Bi$_{3}$ZrIr$_{4}$O$_{14}$(10$\bar{1}$1) surface [R$\bar{3}$m, No. 166] by PBEsol -> surface energy 1.1 J/m2
PtZrIrS$_{5}$ [R$\bar{3}$m, No. 166] by r2SCAN+rVV10 -> density 7.09 g/cm³, energy above competing phases 167 meV/atom, cohesive energy 5.22 eV/atom, states at Fermi level 0.25 per eV per atom